Task: estimate the r2SCAN ΔSCF on r2SCAN+rVV10 geometries result for an I atom (bonded to Si of the surface; one of 2 alike) of reacted SiI4 (split into I2Si (on Si) and 2 × I (on Si)) on bare Si(100), with buckled dimers (p(2×2)) (coverage 0.85 per nm²) (remark: its lab check passed, but had no case like this; other products may be lower).
Answer: core-level I 3d5/2 binding energy (from the vacuum level of the adsorbate-free surface, calibrated to one measured line) 624.48 eV

Task: estimate the PBEsol ΔSCF on r2SCAN+rVV10 geometries result for an I atom (bonded to 3 Cu of the surface; one of 4 alike) of reacted SnI4 (split into I2Sn (on Cu) and 2 × I (on Cu)) on pristine copper (111) substrate (adsorbed at a surface density of 1.14 × 10¹⁴ per cm²) (remark: its lab check passed, but had no case like this; other products may be lower).
Answer: core-level I 3d5/2 binding energy (from the Fermi level, calibrated to one measured line) 619.49 eV

Task: estimate the r2SCAN ΔSCF on r2SCAN+rVV10 geometries result for an I atom (bonded to Hf) of intact adsorbed HfI4 on hydroxylated monoclinic HfO2(-111), with 2.3 terminal OH and 2.3 bridging OH per nm² (coverage 0.76 per nm²) (remark: its lab check passed, but had no case like this; at best metastable, as a reacted form is lower; a bond of the surface opens).
Answer: core-level I 3d5/2 binding energy (from the vacuum level of the adsorbate-free surface, calibrated to one measured line) 624.76 eV

Task: estimate the PBEsol ΔSCF on r2SCAN+rVV10 geometries result for an I atom (bonded to Hf, and to 2 Mo of the surface) of intact adsorbed HfI4 on Mo(110) slab with a p(2×1) array of O adatoms in threefold-coordinated hollows (½ monolayer) (adsorbed at a surface density of 0.89 × 10¹⁴ per cm²) (remark: its lab check passed, but had no case like this).
Answer: core-level I 3d5/2 binding energy (from the Fermi level, calibrated to one measured line) 619.62 eV

Task: estimate the HSE06 ΔSCF on r2SCAN+rVV10 geometries result for an I atom (bonded to Si) of intact adsorbed SiH2I2 on amorphous Si3N4 surface with 4.3 NH2 and 4.3 NH groups per nm² (adsorbed at a surface density of 0.86 × 10¹⁴ per cm²) (remark: its lab check passed, but had no case like this; one small patch, and a learned potential made the glass; the surface is metastable, as it has a lower form; partly dissociated, with a bond stretched by over 18%).
Answer: core-level I 3d5/2 binding energy (from the vacuum level of the adsorbate-free surface, calibrated to one measured line) 623.94 eV

Task: estimate the PBEsol ΔSCF on r2SCAN+rVV10 geometries result for an I atom (bonded to 3 Ru of the surface) of reacted SiH2I2 (split into HISi (on O and Ru), H (on Ru) and I (on Ru)) on Ru(0001)-p(2×2)-O (θ = 1/4, hcp sites) (adsorbed at a surface density of 0.99 × 10¹⁴ per cm²) (remark: its lab check passed, but had no case like this; other products may be lower).
Answer: core-level I 3d5/2 binding energy (from the Fermi level, calibrated to one measured line) 619.78 eV

Q: What does r2SCAN ΔSCF on r2SCAN+rVV10 geometries give for an I atom (bonded to Ti; one of 4 alike) of intact adsorbed TiI4 on α-cristobalite SiO2(101) slab with single (Q3) silanols at a coverage of 4.9 nm⁻² (adsorbed at a surface density of 0.61 × 10¹⁴ per cm²) (remark: its lab check passed, but had no case like this)?
A: The core-level I 3d5/2 binding energy (from the vacuum level of the adsorbate-free surface, calibrated to one measured line) is 625.12 eV.

Q: What does RPBE ΔSCF on r2SCAN+rVV10 geometries give for an I atom (bonded to Ti of the surface; one of 2 alike) of intact adsorbed SiH2I2 on TiN(100) (clean surface) (adsorbed at a surface density of 0.86 × 10¹⁴ per cm²) (remark: its lab check passed, but had no case like this; partly dissociated, with a bond stretched by over 18%)?
A: The core-level I 3d5/2 binding energy (from the Fermi level, calibrated to one measured line) is 619.42 eV.

Q: What does PBEsol ΔSCF on r2SCAN+rVV10 geometries give for an I atom (bonded to In of the surface; accepting 2 H bonds from O) of reacted SiH2I2 (split into SiH2 (on O), I (on Zn) and I (on In)) on amorphous InGaZnO4 with 6.9 OH groups/nm² (adsorbed at a surface density of 0.86 × 10¹⁴ per cm²) (remark: its lab check passed, but had no case like this; one small patch, and a learned potential made the glass; the surface is metastable, as it has a lower form; other products may be lower)?
A: The core-level I 3d5/2 binding energy (from the vacuum level of the adsorbate-free surface, calibrated to one measured line) is 624.51 eV.

Task: estimate the RPBE ΔSCF on r2SCAN+rVV10 geometries result for an I atom (bonded to In; one of 3 alike) of gaseous indium triiodide (InI3) (gas phase, single molecule) (remark: its lab check passed, but lacked some of these elements).
Answer: core-level I 3d5/2 binding energy (from the vacuum level, calibrated to one measured line) 626.26 eV and core-level I 3d5/2 binding-energy shift (relative to I bonded to H in gaseous HI) -1.30 eV

Q: What does HSE06 ΔSCF on r2SCAN+rVV10 geometries give for an I atom (bonded to Ti; one of 4 alike) of gaseous titanium tetraiodide (TiI4) (gas phase, single molecule)?
A: The core-level I 3d5/2 binding energy (from the vacuum level, calibrated to one measured line) is 626.20 eV and the core-level I 3d5/2 binding-energy shift (relative to I bonded to H in gaseous HI) is -1.36 eV.

Q: What does r2SCAN ΔSCF on r2SCAN+rVV10 geometries give for an I atom (bonded to 3 W of the surface; one of 2 alike) of reacted SiH2I2 (split into SiH2 (on W) and 2 × I (on W)) on pristine tungsten (110) substrate (adsorbed at a surface density of 0.88 × 10¹⁴ per cm²) (remark: its lab check passed, but had no case like this; other products may be lower)?
A: The core-level I 3d5/2 binding energy (from the Fermi level, calibrated to one measured line) is 620.34 eV.